{"formula": "HfPbO4", "sg": "#47", "xc": "DSH", "calculated VBM–CBM gap [eV]": 2.62}
{"formula": "Mg6IrRh2", "sg": "#164", "xc": "PET-OMAD-S (machine-learned potential)", "arithmetic mean of the Voigt and Reuss shear moduli [GPa]": 40.90, "Hill Young's modulus EH [GPa]": 105.3, "elastic modulus C11 [GPa]": 158.9, "elastic modulus C12 [GPa]": 65.52, "elastic modulus C13 [GPa]": 40.34, "elastic modulus C33 [GPa]": 138.0}